rVV10 gives a neutral Se vacancy (next to 3 Cr) in NbCr2Se6 [C2/m] (27-atom cell, from the pure elements) a formation energy E_f of 1.49 eV.